Relaxed structures from a DFT study of NbCl5 adsorbed on Si-terminated NbSi2(10-12) precovered with 3.3 N(CH3)2 per nm²

They can include metastable forms and reference structures, such as a clean host or a free molecule. Learned potentials proposed many of the starting structures, and made any amorphous part.

A slab (C10Cl5H30N5Nb28Si60), relaxed in rev-vdW-DF2 with the first 45 atoms held:
138
Lattice="14.3393 0 0 -4.658 10.7008 0 0 0 30" pbc="T T F"
Si 10.837 1.617 6
Si 6.56 2.243 6.037
Si -0.275 5.184 6
Si 9.787 5.81 6.037
Si 2.952 8.751 6
Si -1.325 9.377 6.037
Si 13.782 0.504 6.487
Si 2.67 4.071 6.487
Si 5.897 7.638 6.487
Nb 8.364 0.541 6.881
Si 4.105 1.081 6.863
Nb 11.592 4.108 6.881
Si 7.332 4.648 6.863
Nb 0.479 7.674 6.881
Si 10.559 8.215 6.863
Nb 0.284 2.986 7.313
Nb 3.511 6.553 7.313
Nb 6.738 10.12 7.313
Nb 1.702 0.082 7.744
Nb 4.929 3.648 7.744
Nb 8.156 7.215 7.744
Si 9.119 3.031 7.763
Si -1.993 6.598 7.763
Si 1.234 10.165 7.763
Si 12.238 1.901 8.138
Si 1.126 5.468 8.138
Si 4.353 9.035 8.138
Si 6.803 2.023 8.588
Si 2.526 2.649 8.626
Si 10.03 5.59 8.588
Si 5.753 6.216 8.626
Si -1.082 9.157 8.588
Si 8.981 9.783 8.626
Si 9.748 0.911 9.076
Si -1.364 4.478 9.076
Si 1.863 8.045 9.076
Nb 4.331 0.947 9.47
Si 0.071 1.487 9.451
Nb 7.558 4.514 9.47
Si 3.298 5.054 9.451
Nb 10.785 8.081 9.47
Si 6.525 8.621 9.451
Nb 10.589 3.393 9.901
Nb -0.523 6.96 9.901
Nb 2.704 10.526 9.901
Nb 12.007 0.498 10.283
Si 5.109 3.439 10.348
Nb 0.895 4.071 10.305
Nb 4.126 7.631 10.304
Si -2.797 10.565 10.328
Si 8.336 6.985 10.365
Si 8.214 2.292 10.718
Si 11.441 5.858 10.729
Si 0.324 9.443 10.711
Si 4.951 10.246 11.138
Si 12.827 3.087 11.184
Si 5.929 5.947 11.198
Si 1.718 6.625 11.179
Si 9.157 9.526 11.198
Si 2.687 2.415 11.262
Si 8.989 4.84 11.685
Si -2.119 8.458 11.705
Si 5.685 1.347 11.758
Nb 0.276 1.394 11.988
Nb 3.499 4.941 12.021
Nb 6.748 8.561 11.958
Si 2.618 8.951 12.127
Si 10.478 1.864 12.165
Si -0.686 5.433 12.181
Nb 3.375 0.197 12.435
Nb 6.565 3.769 12.569
Nb 9.757 7.335 12.592
Nb 7.958 0.81 12.831
Si 12.237 0.253 12.861
Si 1.102 3.933 12.918
Nb 11.205 4.424 12.947
Si 4.363 7.289 12.907
Nb 0.139 7.941 12.894
Si -3.703 9.883 13.059
Si 4.133 2.726 13.187
Si 7.218 6.453 13.217
Si 1.092 10.252 13.443
Si -2.212 6.812 13.497
Si 4.898 9.54 13.467
Si 8.912 3.069 13.554
Si 12.941 2.462 13.777
Si 2.013 6.335 13.887
N 3.586 1.587 14.53
H 1.484 1.972 14.542
N -1.208 7.484 14.844
N 4.346 10.575 14.839
H 10.657 1.216 14.982
Nb 8.602 5.142 14.957
H -1.957 9.469 14.974
H 5.595 1.242 15.199
C 2.303 1.761 15.235
Cl 6.539 3.686 15.168
H 3.642 4.338 15.164
Cl 9.686 7.428 15.189
H 2.819 9.163 15.241
H 8.505 10.571 15.169
H -0.422 5.569 15.264
N 13.274 1.978 15.441
Cl 10.93 4.449 15.45
Cl 6.558 6.798 15.378
C 9.919 0.724 15.627
C 4.574 1.307 15.599
N 2.495 6.056 15.554
C -1.607 8.664 15.633
H 2.068 0.824 15.767
C -0.83 6.43 15.806
C 3.446 9.883 15.78
C 13.376 0.619 15.945
H 2.367 2.573 15.977
C 3.404 5.014 15.995
H 4.32 0.357 16.094
H -0.764 3.954 16.104
H 9.334 1.496 16.154
H -0.726 9.021 16.191
H 0.048 0.414 16.346
H 1.632 7.828 16.315
H -2.405 8.403 16.349
H 2.799 10.619 16.287
H 10.453 0.109 16.373
H 4.556 2.111 16.354
H 4.356 5.44 16.357
H -1.706 6.122 16.398
C -0.781 2.936 16.498
H -0.07 6.816 16.488
H 4.04 9.348 16.543
C 2.243 6.978 16.646
H 12.66 0.457 16.772
H 2.955 4.433 16.825
H 0.206 2.728 16.954
H 3.198 7.366 17.047
H 12.8 2.889 17.303
Cl 8.508 5.033 17.364
H 1.727 6.471 17.485

A slab (C10Cl5H30N5Nb28Si60), relaxed in rev-vdW-DF2 with the first 45 atoms held:
138
Lattice="14.3393 0 0 -4.658 10.7008 0 0 0 30" pbc="T T F"
Si 10.837 1.617 6
Si 6.56 2.243 6.037
Si -0.275 5.184 6
Si 9.787 5.81 6.037
Si 2.952 8.751 6
Si -1.325 9.377 6.037
Si 13.782 0.504 6.487
Si 2.67 4.071 6.487
Si 5.897 7.638 6.487
Nb 8.364 0.541 6.881
Si 4.105 1.081 6.863
Nb 11.592 4.108 6.881
Si 7.332 4.648 6.863
Nb 0.479 7.674 6.881
Si 10.559 8.215 6.863
Nb 0.284 2.986 7.313
Nb 3.511 6.553 7.313
Nb 6.738 10.12 7.313
Nb 1.702 0.082 7.744
Nb 4.929 3.648 7.744
Nb 8.156 7.215 7.744
Si 9.119 3.031 7.763
Si -1.993 6.598 7.763
Si 1.234 10.165 7.763
Si 12.238 1.901 8.138
Si 1.126 5.468 8.138
Si 4.353 9.035 8.138
Si 6.803 2.023 8.588
Si 2.526 2.649 8.626
Si 10.03 5.59 8.588
Si 5.753 6.216 8.626
Si -1.082 9.157 8.588
Si 8.981 9.783 8.626
Si 9.748 0.911 9.076
Si -1.364 4.478 9.076
Si 1.863 8.045 9.076
Nb 4.331 0.947 9.47
Si 0.071 1.487 9.451
Nb 7.558 4.514 9.47
Si 3.298 5.054 9.451
Nb 10.785 8.081 9.47
Si 6.525 8.621 9.451
Nb 10.589 3.393 9.901
Nb -0.523 6.96 9.901
Nb 2.704 10.526 9.901
Nb 12.005 0.498 10.281
Si 5.109 3.441 10.349
Nb 0.895 4.068 10.307
Nb 4.127 7.632 10.308
Si -2.795 10.563 10.324
Si 8.332 6.986 10.37
Si 8.213 2.294 10.716
Si 11.441 5.857 10.732
Si 0.324 9.448 10.7
Si 12.821 3.076 11.182
Si 5.934 5.952 11.204
Si 1.728 6.618 11.165
Si 9.147 9.521 11.197
Si 4.949 10.255 11.152
Si 2.695 2.411 11.256
Si 8.992 4.84 11.69
Si -2.114 8.447 11.706
Si 5.68 1.363 11.759
Nb 0.278 1.396 11.99
Nb 3.51 4.927 12.013
Nb 6.74 8.571 11.964
Si 2.62 8.95 12.12
Si 10.478 1.867 12.171
Si -0.689 5.427 12.165
Nb 3.382 0.194 12.421
Nb 6.562 3.774 12.576
Nb 9.768 7.335 12.593
Nb 7.955 0.82 12.83
Si 12.245 0.254 12.859
Si 1.106 3.913 12.914
Si 4.333 7.277 12.914
Nb 0.139 7.934 12.864
Nb 11.216 4.423 12.956
Si -3.69 9.88 13.033
Si 4.104 2.727 13.218
Si 7.227 6.47 13.218
Si 1.087 10.245 13.409
Si -2.189 6.796 13.509
Si 4.848 9.523 13.492
Si 8.912 3.071 13.574
Si 12.956 2.47 13.795
Si 1.933 6.21 13.809
N 3.604 1.527 14.531
H 1.505 1.928 14.633
N -1.149 7.461 14.838
N 4.316 10.595 14.856
H 10.712 1.13 14.954
Nb 8.609 5.163 14.955
H -1.938 9.421 14.956
H 5.642 1.268 15.141
H 8.754 10.563 15.094
Cl 6.513 3.733 15.171
Cl 9.69 7.465 15.18
C 2.322 1.558 15.262
H -0.392 5.533 15.256
N 2.475 5.832 15.45
Cl 6.584 6.807 15.376
H 2.649 9.36 15.355
N 13.257 1.955 15.461
Cl 10.949 4.535 15.457
H 2.069 0.535 15.58
C 9.944 0.713 15.614
C 4.631 1.273 15.569
H 1.494 3.992 15.598
H 3.766 7.477 15.611
C -1.556 8.638 15.622
C -0.652 6.455 15.792
C 3.346 10.057 15.834
C 13.429 0.585 15.922
H 4.439 0.303 16.053
H 9.411 1.541 16.111
H 2.411 2.176 16.167
C 2.053 4.695 16.226
H -0.67 9.024 16.153
H 7.435 0.194 16.27
H 4.593 2.064 16.339
H -0.997 3.91 16.256
H 0.248 6.845 16.291
C 3.207 6.785 16.254
H 10.434 0.092 16.385
H -2.332 8.371 16.36
H 0.051 0.469 16.457
H -1.425 6.231 16.548
H 12.629 0.303 16.631
C -0.981 2.87 16.589
H 2.93 4.179 16.664
H 3.878 9.538 16.651
H 3.94 6.256 16.889
H 2.545 7.38 16.919
H -0.035 2.694 17.137
H 1.393 4.988 17.069
H 12.527 2.724 17.305
Cl 8.516 5.054 17.363

A slab (C10Cl5H30N5Nb28Si60, net moment 0.5 μB), relaxed in rev-vdW-DF2 with the first 45 atoms held:
138
Lattice="14.3393 0 0 -4.658 10.7008 0 0 0 30" pbc="T T F"
Si 10.837 1.617 6
Si 6.56 2.243 6.037
Si -0.275 5.184 6
Si 9.787 5.81 6.037
Si 2.952 8.751 6
Si -1.325 9.377 6.037
Si 13.782 0.504 6.487
Si 2.67 4.071 6.487
Si 5.897 7.638 6.487
Nb 8.364 0.541 6.881
Si 4.105 1.081 6.863
Nb 11.592 4.108 6.881
Si 7.332 4.648 6.863
Nb 0.479 7.674 6.881
Si 10.559 8.215 6.863
Nb 0.284 2.986 7.313
Nb 3.511 6.553 7.313
Nb 6.738 10.12 7.313
Nb 1.702 0.082 7.744
Nb 4.929 3.648 7.744
Nb 8.156 7.215 7.744
Si 9.119 3.031 7.763
Si -1.993 6.598 7.763
Si 1.234 10.165 7.763
Si 12.238 1.901 8.138
Si 1.126 5.468 8.138
Si 4.353 9.035 8.138
Si 6.803 2.023 8.588
Si 2.526 2.649 8.626
Si 10.03 5.59 8.588
Si 5.753 6.216 8.626
Si -1.082 9.157 8.588
Si 8.981 9.783 8.626
Si 9.748 0.911 9.076
Si -1.364 4.478 9.076
Si 1.863 8.045 9.076
Nb 4.331 0.947 9.47
Si 0.071 1.487 9.451
Nb 7.558 4.514 9.47
Si 3.298 5.054 9.451
Nb 10.785 8.081 9.47
Si 6.525 8.621 9.451
Nb 10.589 3.393 9.901
Nb -0.523 6.96 9.901
Nb 2.704 10.526 9.901
Nb 12.01 0.505 10.298
Si 5.081 3.418 10.298
Nb 0.892 4.059 10.281
Si 8.326 7.015 10.314
Nb 4.122 7.633 10.291
Si -2.806 10.562 10.314
Si 8.229 2.287 10.712
Si 11.446 5.849 10.732
Si 0.332 9.422 10.713
Si 1.719 6.592 11.121
Si 4.937 10.169 11.122
Si 2.707 2.43 11.226
Si 12.828 3.066 11.204
Si 9.172 9.579 11.223
Si 5.923 6.017 11.285
Si 5.7 1.316 11.726
Si -2.187 8.466 11.734
Si 8.967 4.888 11.766
Nb 0.304 1.384 12.021
Nb 3.538 4.935 12.021
Nb 6.767 8.531 11.987
Si 10.421 1.906 12.191
Si -0.706 5.475 12.21
Si 2.536 9.04 12.199
Nb 3.332 0.216 12.395
Nb 6.557 3.757 12.351
Nb 9.798 7.356 12.396
Si 12.31 0.442 12.923
Nb 7.947 0.842 12.886
Si 1.175 3.947 12.859
Nb 11.237 4.374 12.928
Si 4.414 7.531 12.912
Nb 0.067 7.98 12.885
Si 4.137 2.655 13.173
Si -3.797 9.794 13.2
Si 7.359 6.299 13.265
Si 2.083 6.526 13.514
Si 5.367 10.156 13.508
Si 8.822 3.217 13.578
Si -2.292 6.786 13.627
Si 0.938 10.329 13.597
Si -0.93 3.09 13.92
N -1.163 7.582 14.85
N 6.719 0.316 14.877
H 1.456 1.841 14.916
N 9.949 3.819 14.891
H 6.302 4.177 14.929
N 6.867 6.202 14.935
H -2.062 9.509 15.037
H 10.625 1.802 15.135
H 2.97 9.102 15.136
H 5.688 2.147 15.176
H 9.348 5.838 15.226
H -0.287 5.679 15.251
H 7.536 8.149 15.348
N -0.271 2.896 15.535
C 6.146 5.097 15.522
H 5.052 5.28 15.56
C 10.291 2.65 15.745
C -1.62 8.727 15.668
C 2.668 9.969 15.737
C 6.237 1.397 15.757
C 0.968 2.191 15.836
C 9.653 4.954 15.792
C -0.558 6.601 15.782
C 6.901 7.371 15.793
H 5.887 7.799 15.945
H 0.353 7.034 16.226
H -0.75 9.161 16.191
H 3.558 10.38 16.241
H 7.094 1.882 16.253
H 9.415 2.339 16.344
Cl 7.927 10.644 16.287
H 1.667 2.86 16.374
H 11.088 2.916 16.444
H 10.564 5.201 16.363
H -2.367 8.407 16.413
H 5.56 0.993 16.533
H 0.781 1.307 16.474
H -1.708 4.104 16.485
H 8.859 4.688 16.513
H 1.943 9.64 16.505
H 6.499 4.897 16.553
H -1.27 6.364 16.592
C -0.867 3.449 16.739
H 7.312 7.108 16.784
H -0.117 4.051 17.287
H 13.119 2.66 17.427
Cl 9.689 8.524 18.061
Nb 8.008 10.137 18.543
Cl 10.935 1.012 18.912
Cl 6.685 8.482 19.439
Cl -0.217 0.639 19.841

A slab (C10Cl5H30N5Nb28Si60, net moment 0.5 μB), relaxed in rev-vdW-DF2 with the first 45 atoms held:
138
Lattice="14.3393 0 0 -4.658 10.7008 0 0 0 30" pbc="T T F"
Si 10.837 1.617 6
Si 6.56 2.243 6.037
Si -0.275 5.184 6
Si 9.787 5.81 6.037
Si 2.952 8.751 6
Si -1.325 9.377 6.037
Si 13.782 0.504 6.487
Si 2.67 4.071 6.487
Si 5.897 7.638 6.487
Nb 8.364 0.541 6.881
Si 4.105 1.081 6.863
Nb 11.592 4.108 6.881
Si 7.332 4.648 6.863
Nb 0.479 7.674 6.881
Si 10.559 8.215 6.863
Nb 0.284 2.986 7.313
Nb 3.511 6.553 7.313
Nb 6.738 10.12 7.313
Nb 1.702 0.082 7.744
Nb 4.929 3.648 7.744
Nb 8.156 7.215 7.744
Si 9.119 3.031 7.763
Si -1.993 6.598 7.763
Si 1.234 10.165 7.763
Si 12.238 1.901 8.138
Si 1.126 5.468 8.138
Si 4.353 9.035 8.138
Si 6.803 2.023 8.588
Si 2.526 2.649 8.626
Si 10.03 5.59 8.588
Si 5.754 6.216 8.626
Si -1.082 9.157 8.588
Si 8.981 9.783 8.626
Si 9.748 0.911 9.076
Si -1.364 4.478 9.076
Si 1.863 8.045 9.076
Nb 4.331 0.947 9.47
Si 0.071 1.487 9.451
Nb 7.558 4.514 9.47
Si 3.298 5.054 9.451
Nb 10.785 8.081 9.47
Si 6.526 8.621 9.451
Nb 10.59 3.393 9.901
Nb -0.523 6.96 9.901
Nb 2.704 10.526 9.901
Nb 12.004 0.506 10.303
Si 5.079 3.419 10.299
Nb 0.89 4.064 10.307
Si 8.322 7.013 10.313
Nb 4.118 7.632 10.297
Si -2.8 10.557 10.308
Si 8.227 2.286 10.714
Si 11.446 5.852 10.729
Si 0.334 9.424 10.715
Si 1.721 6.617 11.145
Si 4.936 10.18 11.136
Si 2.715 2.444 11.225
Si 12.835 3.063 11.207
Si 9.174 9.579 11.213
Si 5.932 6.032 11.292
Si 5.707 1.326 11.726
Si -2.165 8.459 11.722
Si 8.978 4.89 11.752
Nb 0.318 1.376 12.006
Nb 3.552 4.947 12.016
Nb 6.781 8.542 11.985
Si 10.396 1.89 12.186
Si -0.697 5.455 12.206
Si 2.532 9.027 12.194
Nb 3.33 0.226 12.389
Nb 6.557 3.772 12.354
Nb 9.806 7.362 12.382
Si 12.236 0.33 12.902
Nb 7.949 0.835 12.89
Si 1.12 3.812 12.944
Nb 11.222 4.357 12.91
Si 4.375 7.437 12.923
Nb 0.075 7.974 12.889
Si 4.133 2.672 13.174
Si -3.751 9.784 13.153
Si 7.376 6.312 13.281
Si 1.818 6.2 13.523
Si 5.151 9.884 13.527
Si 8.799 3.239 13.583
Si -2.289 6.772 13.604
Si 0.929 10.338 13.587
Si 12.983 2.54 13.849
N 6.698 0.322 14.869
N 9.94 3.842 14.881
N -1.188 7.568 14.855
H 6.239 4.332 15.042
N 6.92 6.321 14.967
H -2.082 9.499 15.028
H 5.752 2.206 15.12
H 10.464 1.784 15.165
H 9.401 5.88 15.199
H 2.836 9.064 15.182
H 13.714 0.047 15.279
H -0.325 5.671 15.262
H 7.638 8.279 15.281
N -0.885 2.131 15.487
C 6.172 5.267 15.623
C 6.24 1.434 15.726
H 5.097 5.522 15.716
C -1.66 8.711 15.663
C 10.262 2.686 15.757
C 9.687 4.995 15.772
C -0.609 6.583 15.796
C 7.018 7.521 15.781
C 2.587 9.964 15.76
C -0.302 0.875 15.927
H 0.808 0.908 15.914
H 6.017 7.963 15.966
H 7.103 1.876 16.25
H -1.277 4.067 16.199
H -0.805 9.138 16.215
H 10.614 5.214 16.328
H 0.289 7.011 16.271
H 3.492 10.337 16.263
H 9.416 2.484 16.438
H 11.149 2.916 16.361
C -0.645 3.203 16.44
H 0.416 3.533 16.43
H -2.428 8.387 16.39
H 5.521 1.072 16.484
H 8.897 4.755 16.506
H 1.841 9.698 16.531
H 6.569 5.071 16.637
H -1.343 6.331 16.585
H 7.466 7.288 16.765
H 13.709 0.651 16.956
H -0.883 2.869 17.465
Cl 6.16 10.483 17.472
Cl 8.286 1.281 18.925
Nb 10.597 1.035 19.414
Cl 10.812 3.334 19.388
Cl 12.926 0.845 19.736
Cl 5.486 10.673 21.378

A slab (C10Cl5H30N5Nb28Si60), relaxed in rev-vdW-DF2 with the first 45 atoms held:
138
Lattice="14.3393 0 0 -4.658 10.7008 0 0 0 30" pbc="T T F"
Si 10.837 1.617 6
Si 6.56 2.243 6.037
Si -0.275 5.184 6
Si 9.787 5.81 6.037
Si 2.952 8.751 6
Si -1.325 9.377 6.037
Si 13.782 0.504 6.487
Si 2.67 4.071 6.487
Si 5.897 7.638 6.487
Nb 8.364 0.541 6.881
Si 4.105 1.081 6.863
Nb 11.592 4.108 6.881
Si 7.332 4.648 6.863
Nb 0.479 7.674 6.881
Si 10.559 8.215 6.863
Nb 0.284 2.986 7.313
Nb 3.511 6.553 7.313
Nb 6.738 10.12 7.313
Nb 1.702 0.082 7.744
Nb 4.929 3.648 7.744
Nb 8.156 7.215 7.744
Si 9.119 3.031 7.763
Si -1.993 6.598 7.763
Si 1.234 10.165 7.763
Si 12.238 1.901 8.138
Si 1.126 5.468 8.138
Si 4.353 9.035 8.138
Si 6.803 2.023 8.588
Si 2.526 2.649 8.626
Si 10.03 5.59 8.588
Si 5.753 6.216 8.626
Si -1.082 9.157 8.588
Si 8.981 9.783 8.626
Si 9.748 0.911 9.076
Si -1.364 4.478 9.076
Si 1.863 8.045 9.076
Nb 4.331 0.947 9.47
Si 0.071 1.487 9.451
Nb 7.558 4.514 9.47
Si 3.298 5.054 9.451
Nb 10.785 8.081 9.47
Si 6.525 8.621 9.451
Nb 10.589 3.393 9.901
Nb -0.523 6.96 9.901
Nb 2.704 10.526 9.901
Nb 12.008 0.494 10.278
Si 5.123 3.452 10.326
Nb 0.9 4.073 10.294
Si 8.333 6.997 10.329
Nb 4.125 7.622 10.31
Si -2.777 10.588 10.341
Si 8.215 2.31 10.712
Si 11.444 5.849 10.709
Si 0.318 9.438 10.73
Si 12.849 3.097 11.149
Si 1.718 6.64 11.133
Si 4.955 10.177 11.107
Si 9.169 9.531 11.223
Si 2.701 2.444 11.282
Si 5.963 5.986 11.28
Si 8.949 4.951 11.735
Si 5.741 1.388 11.763
Si -2.153 8.545 11.766
Nb 0.253 1.402 12.023
Nb 3.523 4.986 11.967
Nb 6.727 8.483 11.997
Si 2.535 8.98 12.035
Si -0.669 5.453 12.117
Si 10.528 1.812 12.151
Nb 9.864 7.359 12.449
Nb 3.373 0.267 12.478
Nb 6.628 3.786 12.456
Si 12.297 0.173 12.838
Nb 8.069 0.819 12.895
Si 1.065 3.869 12.888
Nb 11.237 4.419 12.886
Nb 0.157 7.975 12.924
Si 4.263 7.53 12.963
Si 4.209 2.822 13.186
Si 7.473 6.311 13.243
Si -3.741 9.919 13.177
Si 9.031 3.175 13.402
Si 1.044 10.359 13.488
Si 1.924 6.156 13.612
Si -2.139 6.685 13.576
Si 5.321 9.921 13.607
Si 12.705 2.424 13.742
N 6.82 5.143 14.523
H 4.781 5.728 14.485
N 3.64 1.769 14.559
N 10.131 8.843 14.575
H 1.565 2.174 14.684
H 8.006 8.895 14.66
N -2.312 5.559 15.003
Nb 2.64 9.024 14.966
H 5.701 1.572 15.085
H -0.278 4.947 15.052
H -2.13 8.997 15.055
H 8.75 4.569 15.227
C 5.558 5.477 15.209
C 2.439 2.103 15.335
C 8.867 8.861 15.332
Cl 7.872 0.772 15.439
N 12.592 1.979 15.444
Cl 0.213 8.368 15.436
H 10.079 6.22 15.464
H 0.1 1.007 15.601
C 4.71 1.54 15.555
H 10.568 2.54 15.585
C 7.737 4.742 15.61
C -3.103 8.937 15.559
C -1.104 5.155 15.745
Cl 2.517 6.31 15.739
Cl 5.323 9.199 15.707
H 5.21 4.598 15.777
H 2.567 3.061 15.877
H 5.694 6.321 15.908
H 8.793 7.939 15.936
C 10.918 5.705 15.951
H 8.824 9.717 16.023
H 4.578 0.571 16.063
H 2.271 1.307 16.079
H 7.374 3.811 16.078
C -0.629 1.524 16.239
C 11.37 2.133 16.219
H -3.104 8.083 16.247
H -3.222 9.853 16.168
H 4.691 2.341 16.319
H -1.311 4.249 16.329
H 10.582 4.719 16.299
H 7.784 5.531 16.385
H -0.788 5.961 16.429
H 11.032 1.154 16.604
H -0.106 2.36 16.752
H 11.24 6.273 16.844
H 13.366 0.827 17.023
H 11.515 2.805 17.088
Cl 2.563 9.091 17.392

A slab (C10Cl5H30N5Nb28Si60, net moment 0.5 μB), relaxed in rev-vdW-DF2 with the first 45 atoms held:
138
Lattice="14.3393 0 0 -4.658 10.7008 0 0 0 27.5" pbc="T T F"
Si 10.837 1.617 6
Si 6.56 2.243 6.037
Si -0.275 5.184 6
Si 9.787 5.81 6.037
Si 2.952 8.751 6
Si -1.325 9.377 6.037
Si 13.782 0.504 6.487
Si 2.67 4.071 6.487
Si 5.897 7.638 6.487
Nb 8.364 0.541 6.881
Si 4.105 1.081 6.863
Nb 11.592 4.108 6.881
Si 7.332 4.648 6.863
Nb 0.479 7.674 6.881
Si 10.559 8.215 6.863
Nb 0.284 2.986 7.313
Nb 3.511 6.553 7.313
Nb 6.738 10.12 7.313
Nb 1.702 0.082 7.744
Nb 4.929 3.648 7.744
Nb 8.156 7.215 7.744
Si 9.119 3.031 7.763
Si -1.993 6.598 7.763
Si 1.234 10.165 7.763
Si 12.238 1.901 8.138
Si 1.126 5.468 8.138
Si 4.353 9.035 8.138
Si 6.803 2.023 8.588
Si 2.526 2.649 8.626
Si 10.03 5.59 8.588
Si 5.753 6.216 8.626
Si -1.082 9.157 8.588
Si 8.981 9.783 8.626
Si 9.748 0.911 9.076
Si -1.364 4.478 9.076
Si 1.863 8.045 9.076
Nb 4.331 0.947 9.47
Si 0.071 1.487 9.451
Nb 7.558 4.514 9.47
Si 3.298 5.054 9.451
Nb 10.785 8.081 9.47
Si 6.525 8.621 9.451
Nb 10.589 3.393 9.901
Nb -0.523 6.96 9.901
Nb 2.704 10.526 9.901
Nb 12.003 0.498 10.292
Si 5.076 3.426 10.315
Nb 0.9 4.052 10.289
Si 8.316 7.01 10.299
Nb 4.117 7.626 10.28
Si -2.775 10.572 10.347
Si 8.213 2.287 10.7
Si 11.452 5.846 10.71
Si 0.326 9.424 10.721
Si 1.713 6.61 11.135
Si 4.935 10.165 11.121
Si 12.838 3.063 11.183
Si 9.162 9.555 11.164
Si 5.937 6.038 11.303
Si 2.751 2.459 11.351
Si 8.991 4.869 11.714
Si -2.166 8.477 11.749
Si 5.665 1.332 11.797
Nb 0.29 1.363 12.023
Nb 3.556 4.961 11.999
Nb 6.777 8.533 11.975
Si 10.4 1.874 12.181
Si -0.702 5.442 12.167
Si 2.509 9.025 12.157
Nb 9.812 7.331 12.346
Nb 6.567 3.783 12.374
Nb 3.287 0.231 12.529
Si 12.229 0.311 12.882
Nb 7.959 0.801 12.85
Si 1.093 3.849 12.91
Nb 11.21 4.343 12.877
Si 4.33 7.469 12.891
Nb 0.076 7.96 12.89
Si -3.89 9.715 13.16
Si 7.444 6.316 13.258
Si 4.267 2.813 13.384
Si 1.897 6.239 13.535
Si 5.209 9.912 13.509
Si 8.801 3.225 13.554
Si -2.27 6.702 13.572
Si 0.948 10.315 13.637
Si 12.923 2.53 13.801
N 6.883 0.177 14.834
Cl 2.192 1.116 14.812
N -1.197 7.45 14.842
N 9.907 3.82 14.887
N 7.009 6.707 14.91
H 5.51 5.238 15.117
H 9.411 5.872 15.114
H 8.459 8.233 15.097
H 2.823 8.837 15.078
H -2.307 9.249 15.059
H 10.364 1.758 15.247
H 6.202 2.15 15.212
H -0.208 5.604 15.225
H 13.468 0.083 15.32
N 13.248 2.173 15.475
C 5.866 6.156 15.604
H 5.02 6.878 15.618
C 7.607 7.807 15.648
C 6.77 1.355 15.71
C 9.592 4.989 15.732
C -1.773 8.519 15.672
C 2.713 9.754 15.673
C 10.198 2.691 15.804
C -0.539 6.498 15.762
H 6.867 8.618 15.818
H 7.775 1.74 15.926
Cl 2.558 4.704 15.945
H -1.616 4.127 16.026
C 13.4 0.867 16.089
H 3.694 10.023 16.099
H 0.338 6.981 16.222
H -0.97 9.041 16.209
H 11.082 2.916 16.405
C -1.016 3.289 16.409
H 8.706 4.796 16.366
H 10.456 5.195 16.387
H -2.481 8.096 16.411
Nb 3.441 2.511 16.455
H 9.353 2.552 16.5
H 2.001 9.567 16.495
H 0.016 3.643 16.556
H -1.24 6.205 16.565
H 7.954 7.459 16.64
H 12.528 0.638 16.737
H -0.03 0.815 16.709
H 6.291 1.086 16.657
H 6.121 5.928 16.652
Cl 4.138 0.436 17.399
H 12.931 2.996 17.399
Cl 5.281 3.51 17.46
Cl 1.745 2.456 18.05
